- C49 HfSi$_2$ in Cmcm, #63: RPBE + Boltzmann transport (remark: the same calculation in r2SCAN missed its lab check) phonon-limited resistivity at 373 K (along a) 20.3 μΩ cm, phonon-limited resistivity at 373 K (along b) 53.5 μΩ cm, phonon-limited resistivity at 373 K (along c) 17.3 μΩ cm, phonon-limited resistivity at 373 K (averaged over directions) 23.8 μΩ cm
- B19 MoIr in Pmma: PBEsol + Boltzmann transport (remark: the same calculation in r2SCAN missed its lab check) phonon-limited resistivity at 373 K (along a) 12.3 μΩ cm, phonon-limited resistivity at 373 K (along b) 12.7 μΩ cm, phonon-limited resistivity at 373 K (along c) 13.3 μΩ cm, phonon-limited resistivity at 373 K (averaged over directions) 12.7 μΩ cm
- Ru$_2$Sc in P6$_3$/mmc, #194: PBEsol + Boltzmann transport (remark: the same calculation in r2SCAN missed its lab check; the mean free path is too short for Boltzmann transport to be reliable) phonon-limited resistivity at 373 K (along a) 88.1 μΩ cm, phonon-limited resistivity at 373 K (along c) 50.6 μΩ cm, phonon-limited resistivity at 373 K (averaged over directions) 70.7 μΩ cm
- Nb2AlC MAX phase in P63/mmc: r2SCAN + spin-orbit coupling + Boltzmann transport (remark: the same calculation in r2SCAN missed its lab check) phonon-limited resistivity at 373 K (along a) 16.3 μΩ cm, phonon-limited resistivity at 373 K (along c) 84.5 μΩ cm, phonon-limited resistivity at 373 K (averaged over directions) 22.2 μΩ cm
- CuS$_2$ in Pnnm, #58: RPBE + Boltzmann transport (remark: the same calculation in r2SCAN missed its lab check) phonon-limited resistivity at 373 K (along a) 29.5 μΩ cm, phonon-limited resistivity at 373 K (along b) 45.2 μΩ cm, phonon-limited resistivity at 373 K (along c) 41.1 μΩ cm, phonon-limited resistivity at 373 K (averaged over directions) 37.3 μΩ cm
- Ag$_2$SrSi$_2$ in I4/mmm, #139: r2SCAN + spin-orbit coupling + Boltzmann transport (remark: the same calculation in r2SCAN missed its lab check) phonon-limited resistivity at 373 K (along a) 15.6 μΩ cm, phonon-limited resistivity at 373 K (along c) 9.96 μΩ cm, phonon-limited resistivity at 373 K (averaged over directions) 13.1 μΩ cm
- SrNi3Ge2 in P63/mmc: PBEsol + Boltzmann transport (remark: the same calculation in r2SCAN missed its lab check) phonon-limited resistivity at 373 K (along a) 12.4 μΩ cm, phonon-limited resistivity at 373 K (along c) 226 μΩ cm, phonon-limited resistivity at 373 K (averaged over directions) 18.1 μΩ cm
- hcp Ru in P6$_3$/mmc, #194: r2SCAN + Boltzmann transport phonon-limited resistivity at 373 K (along a) 9.15 μΩ cm, phonon-limited resistivity at 373 K (along c) 7.02 μΩ cm, phonon-limited resistivity at 373 K (averaged over directions) 8.31 μΩ cm
- CuNi$_2$Ti in Pmmn, #59, a < b setting: PBEsol + Boltzmann transport (remark: the same calculation in r2SCAN missed its lab check) phonon-limited resistivity at 373 K (along a) 13.4 μΩ cm, phonon-limited resistivity at 373 K (along b) 15.7 μΩ cm, phonon-limited resistivity at 373 K (along c) 36.0 μΩ cm, phonon-limited resistivity at 373 K (averaged over directions) 18.1 μΩ cm
- LaNi2Si in R-3m: r2SCAN + Boltzmann transport (remark: this method missed its lab check) phonon-limited resistivity at 373 K (along a) 15.9 μΩ cm, phonon-limited resistivity at 373 K (along c) 61.1 μΩ cm, phonon-limited resistivity at 373 K (averaged over directions) 21.1 μΩ cm
- hexagonal MgB$_2$: r2SCAN + Boltzmann transport (remark: this method missed its lab check) phonon-limited resistivity at 373 K (along a) 10.2 μΩ cm, phonon-limited resistivity at 373 K (along c) 9.50 μΩ cm, phonon-limited resistivity at 373 K (averaged over directions) 9.94 μΩ cm
- Be$_2$Nb$_3$ in P4/mbm, #127: RPBE + Boltzmann transport (remark: the same calculation in r2SCAN missed its lab check; the mean free path is too short for Boltzmann transport to be reliable) phonon-limited resistivity at 373 K (along a) 63.8 μΩ cm, phonon-limited resistivity at 373 K (along c) 38.6 μΩ cm, phonon-limited resistivity at 373 K (averaged over directions) 52.4 μΩ cm